compound & symmetry & case & theory & remark & result \\
\hline
Ni$_{14}$GaAl & P4/mmm, no. 123 & neutral $\mathrm{v_{Ni}}$ defect (site 4 of 5), 32-atom cell & r2SCAN & - & DOS near E$_{F}$ (about ±0.4 eV) 0.963 states/eV per atom; spin polarization ratio near the Fermi energy -63.34 %; M$_{tot}$ per cell 16.05 Bohr magnetons; maximum atom-resolved spin moment 0.911 Bohr magnetons \\
TiMo2TaSi4 & Pmm2 & neutral Si vacancy (next to 4 Mo, 6 Si, 1 Ta and 1 Ti), 32-atom cell, from the pure elements & rSCAN & doubtful: it includes the strain energy of another functional's geometry & energy of formation 1.92 eV \\
ZrTiSi2Se2 & P4mm & neutral Zr vacancy, 48-atom cell, from the pure elements & PBEsol & - & energy of formation 4.61 eV \\
GeAl2O4 & Ama2 & neutral O vacancy (site 3 of 3), 42-atom cell, from the pure elements & SOGGA & doubtful: it includes the strain energy of another functional's geometry & energy of formation 5.89 eV \\
Co$_{2}$PdNi & I$\bar{4}$m2, no. 119 & - & EAM (force field) & - & isotropic shear modulus μ (Hill approximation) 55.56 GPa; VRH-averaged elastic modulus E 150.0 GPa; C$_{11}$ 203.6 GPa; C$_{12}$ 150.5 GPa; C$_{13}$ 146.2 GPa; C$_{33}$ 206.3 GPa \\
LaIr$_{2}$Zn$_{2}$B & P4/mmm, no. 123 & $\mathrm{Sr_{La}}$ defect, 1 in 4 & r2SCAN & - & cell parameter a 4.145 angstrom; c-axis lattice parameter 5.740 angstrom; mean distance between the dopant and its 18 nearest neighbours 3.312 angstrom; lattice volume change on a per-atom basis 0.036 % \\
Mg$_{2}$Cd$_{2}$Se$_{3}$Te & R3m, no. 160 & $\mathrm{As_{Te}}$ defect, 1 in 4 & r2SCAN & doubtful: the moment doesn't fit the electron count, so bands are partly filled on this k-mesh & M$_{tot}$ per cell 0.556 Bohr magnetons; maximum atom-resolved spin moment 0.174 Bohr magnetons \\
Mn$_{2}$GeSe$_{4}$ & I$\bar{4}$2m, no. 121 & - & SevenNet-0 (machine-learned potential) & not the ground state; without LO-TO splitting & top zone-centre optical mode 239 cm-1 \\